| formula | case | functional | remark | result |
|---|---|---|---|---|
| polar o-phase (Pca21) ZrO2 (011) film with 8 layers of metal ions and vacuum on both sides | c-axis polarization, per 38 Å² cell: 2 extra OH⁻ on the positive side, 2 extra H⁺ on the negative side | r²SCAN+rVV10 | not checked against measurements | cation sublattice layer spacing L1–L2 (L1 at the positive face of the polarization P) 1.530 angstrom; cation sublattice layer spacing L2–L3 (L1 at the positive face of the polarization P) 1.845 angstrom; cation sublattice layer spacing L3–L4 (L1 at the positive face of the polarization P) 1.708 angstrom; cation sublattice layer spacing L4–L5 (L1 at the positive face of the polarization P) 1.731 angstrom; cation sublattice layer spacing L5–L6 (L1 at the positive face of the polarization P) 1.727 angstrom; cation sublattice layer spacing L6–L7 (L1 at the positive face of the polarization P) 1.810 angstrom |
| lone Mo adatom on Mo(110) capped with one pseudomorphic Nb monolayer | - | r²SCAN+rVV10 | this method missed its lab check on metal adatoms; the added element's arrangement is assumed | ΔE_ads from the free atom (negative = exothermic) -3.869 eV |